Simulation summary

Task: estimate the PBEsol ΔSCF on HSE06 geometries result for an N atom (bonded to 3 Si at 1.76 to 1.77 Å; 3.4 Å from the defect's centre; 0.7 Å into the amorphous Si3N4 from the interface) at an N vacancy (charge 0; spin moment 1 μB; 1.2 Å into the amorphous Si3N4 from the interface) in a stack of Si3N4 on Si(111) (remark: atoms' shifts narrowly missed their lab check; one small model of the interface; the mean of any spin-split line).
Answer: change in the same atom's N 1s binding energy on introducing the defect -0.22 eV

Task: estimate the PBEsol ΔSCF on HSE06 geometries result for an N atom (bonded to 3 Ga at 1.84 to 1.87 Å; 2.0 Å from the defect's centre; 4.2 Å into the GaN from the interface at the Ga face (0001) of GaN) at a Ga vacancy (charge +2; spin moment 1 μB; 3.4 Å into the GaN from the interface at the Ga face (0001) of GaN) in a stack of Al2O3 on GaN(0001) (remark: atoms' shifts narrowly missed their lab check; one small model of the interface; the glass has partly ordered; the mean of any spin-split line; includes a wider rearrangement of the stack; atoms move off their sites; not converged with the cell's size).
Answer: change in the same atom's N 1s binding energy on introducing the defect -1.17 eV